Simulation summary

| formula | symmetry | case | method | remark | result |
|---|---|---|---|---|---|
| AlN(10-10), with one NH2 on each top Al and one H on each top N | - | loss peak (mostly the scissor of NH2 bonded to Hf) in the infrared difference spectrum (after less before, reacting groups only, field normal to the surface, 20 cm-1 line width) of the step N-H* + N-Hf(NH2)3* → (N)2Hf(NH2)2* + NH3 (earlier: HfCl4 binds at N-H and loses Cl as HCl, then NH3 replaces the grafted group's Cl with NH2, releasing HCl (three times)), 0.9 nm² cell | r2SCAN+rVV10 | the product may have lower forms | harmonic wavenumber 1545 cm-1 |
| formation of RhHBrCl(PF₃) from RhCl(PF₃) and HBr by gas-phase oxidative addition | - | - | ωB97M-V//ωB97X-D3(BJ) | this method missed its lab check on activation energies | activation enthalpy at 298 K (from separated reactants, triplet path) 4.5 kJ/mol |
| H_i near the interfaces of HfO₂ with a SiO₂ interlayer on Si(001) | - | depth 2.0 Å into a-HfO₂ from the second SiO₂–HfO₂ interface (interface 3), q = +1: 1 O neighbours, q = -1: 2 Hf neighbours | TASK | one site in one model; shallow levels aren't counted; its depth differs with its charge | stable charge across the gap of Si -1 e |
| wurtzite GaN | - | B at the Ga position neighboring interstitial Ga, charge +1, Cs symmetry, local vibrational mode: the 2nd highest of 2, in a phonon gap | r2SCAN | - | share of the mode's kinetic energy (on an N 1.27 Å from the defect's B) 0.47; share of the mode's kinetic energy (on the defect's B) 0.26; share of the mode's kinetic energy (on a Ga 1.93 Å from the defect's B) 0.22; angle of the motion from the c axis (for the defect's B) 69 degrees |
| bare W(110) | - | surface W atom (bonded to 10 W, and to O of the adsorbate; level with the adsorbate-free surface's top heavy atom; one of 2 alike) beside reacted SOCl2 (split into S (on W), O (on W) and 2 × Cl (on W)), coverage 0.88 per nm² | RPBE ΔSCF on r2SCAN+rVV10 geometries | its lab check passed, but had no case like this; other products may be lower | core-level W 4f7/2 binding energy (from the Fermi level, calibrated to one measured line) 31.33 eV; core-level W 4f7/2 binding-energy shift (relative to the substrate's own line) -0.06 eV |
| polar orthorhombic HfO₂ | #29 | Y at the Hf position neighboring Y at the Hf position, most favourable atomic arrangement for each defect charge | HSE06 | not checked against measurements | relaxation volume (charge 0) 18.3 Å³; slope of the formation energy with tensile biaxial strain in the (001) plane (charge 0) -319 meV/%; slope of the formation energy with tensile strain under uniaxial stress along [100] (charge 0) -59 meV/% |
| antiparallel bilayer of GaSe-type InS on ZrSe2 sliding from AbC AccA to AbC BaaB stacking | - | stacking order: bottom → top, anions: uppercase, in-plane lattices: strained to match | LDA | not checked against measurements; the LDA lacks long-range dispersion | interlayer binding energy (in AbC AccA stacking) 11.36 meV/Å² |
| a parallel bilayer of CdI2-type PbCl2 with its upper layer shifted 5/6 of the cell's long diagonal from AbC CaB stacking | - | sites lettered from the bottom, anions in capitals, AbC AbC is at 1/3 | r2SCAN+rVV10 | not checked against measurements | energy relative to AbC AbC stacking 52.25 meV per unit cell; interlayer spacing between the facing atomic planes 3.331 Å |
| Q³ α-cristobalite SiO₂(101) surface (4.9 SiOH nm⁻²) | - | band of the rock of CH3 bonded to C (mixed with the Hf-N stretch of N bonded to two C and Hf; symmetric N-C stretch of CH2 bonded to C and N; the 5th highest in wavenumber of 7 such; one mode per cell) at the reacting site after the step O-H* + Hf(NEt2)4 → O-Hf(NEt2)3* + HNEt2, computational cell 1.6 nm² in area | PBEsol | such values missed their lab check in r2SCAN+rVV10; the product may have lower forms | harmonic wavenumber 580 cm-1 |
| fluorite CaF₂ | - | Na at the Ca position neighboring Y at the Ca position, most favourable atomic arrangement for each defect charge | HSE06 | not checked against measurements | change in formation energy at a hydrostatic volume change of -1.5% (charge 0) 4 meV; change in formation energy at a hydrostatic volume change of +1.5% (charge 0) -7 meV; change in formation energy at -2% biaxial strain in the (001) plane in the most favourable orientation (charge 0) 0 meV; change in formation energy at +2% biaxial strain in the (001) plane in the most favourable orientation (charge 0) -27 meV; change in formation energy at -1% strain under uniaxial stress along [110] in the most favourable orientation (charge 0) -2 meV; change in formation energy at +1% strain under uniaxial stress along [110] in the most favourable orientation (charge 0) -6 meV |
| Ba-doped polar orthorhombic Hf₀.₅Zr₀.₅O₂ (Pca2₁) with Ba on 3.12% of cation sites and charge-compensating vacancies on 1.56% of O sites | - | (001) layer under equibiaxial strain of +1%, one Zr₁₆Hf₁₅BaO₆₃ special quasi-random cell, domain-wall-free switching with interchange of spacer and polar sublayers | r2SCAN+rVV10 | - | volume per cation site (at the transition state) 34.72 Å³; calculated band gap (at the transition state) 4.09 eV |
| aqueous SiF₃-OSiH₃ + HF₂⁻ reaction (Si–O cleavage, SiO₂ cluster model) | - | associative pathway, 4 additional explicit waters, etchant concentration 1 mol/L | r2SCAN-D4/SMD//B3LYP-D4 | this method missed its lab check | Gibbs energy of the product complex relative to the separated reactants (25 °C) -47.3 kJ/mol |
| the aqueous reaction H3PO4 + In(OH)2(NHInCl2(H2O))(H2O) → P(O)(OH)2(OInCl2(H2O)) + In(OH)2(NH2)(H2O) | - | undissociated molecules at 1 mol/L in pure water, no explicit solvent | r2SCAN-D4/SMD//B3LYP-D4 | checked against only a few measurements | Gibbs energy of reaction at 25 °C -28.2 kJ/mol |
| amorphous Ga-Zn oxide (Ga:Zn = 2:1) | - | O atom (bonded to 1 Ga and 2 Zn; 2.90 Å from the defect) at interstitial H (charge -1; as a hydroxyl; nearest metals Ga at 2.5 Å, Zn at 2.5 Å, Zn at 2.5 Å, Zn at 2.6 Å and Ga at 2.7 Å) | r2SCAN | such values missed their lab check; a learned potential made the glass; metals trap two of the electrons; includes a lasting rearrangement of the glass | quadrupole coupling C_Q of ¹⁷O 4.08 MHz; field-gradient asymmetry η 0.15 |
| dissociation of adsorbed CH₃CH₂OH into adsorbed CH₃CHOH and H on the Ir(111) surface precovered with 1.9 MeCp ligands per nm² | - | slab area 1.61 × 10⁻¹⁴ cm² per cell | harmonic transition-state theory on RPBE//rev-vdW-DF2 | the reactant is unbound in this method, so this means little | log10 of the forward rate constant in s⁻¹ (200 °C) 6.5; log10 of the forward rate constant in s⁻¹ (300 °C) 7.6; log10 of the forward rate constant in s⁻¹ (400 °C) 8.3 |
| (V_O + H) near the interface of amorphous SiO₂ with overlying monoclinic HfO₂(001) | - | 0.6 angstroms inside the SiO₂ (amorphous) from interface 1 | HSE06 | one site in one model; a metastable level; its rebonding leaves an atom further out short of a bond; this method missed its lab check | transition level above valence band of monoclinic HfO2 (0/-1) 4.48 eV |